With HSE06 on r2SCAN geometries, we obtain for an H atom (neighbours Zn at 1.71 Å (which has 3 O), In at 2.15 Å (5 O); nearest O at 2.63 and 2.70 Å) at an O vacancy holding one H (charge -1; as H on metal; the missing O was bonded to 1 In, 1 Ga and 1 Zn; nearest metals Zn at 1.8 Å, In at 2.4 Å, Ga at 2.8 Å, In at 2.9 Å and Zn at 3.0 Å) in low-density amorphous structure of InGaZnO4 at 5.53 grams per cubic centimetre (remark: such values missed their lab check, which had only other elements; a learned potential made the glass; metals trap two of the electrons, and in HSE06 such forms are almost never as stable as charge +1; includes a lasting rearrangement of the glass) a nuclear quadrupole coupling constant C_Q of ²H of 0.052 MHz and an asymmetry parameter of the nuclear quadrupole interaction of 0.13.
Calculations on the reaction O-H* + MoOCl4 → O-MoOCl3* + HCl at a full inhibitor layer of trimethoxy(propyl)silane (bound by Si(nPr)(OMe)3 + H* → SiC5H13O2* + CH4O; 2.8 per nm²) on a-SiO2 with an OH site density of 4.1 sites/nm² (A = 1.45 nm² per cell) with r2SCAN+rVV10 (remark: one patch of a glass that a learned potential made; the slab has a lower form) yield a reacting H···Cl separation at the transition state of 1.37 Å, a reacting Mo···O separation at the transition state of 2.13 Å, a reacting O···H separation at the transition state of 1.54 Å and a reacting Mo···Cl separation at the transition state of 2.60 Å.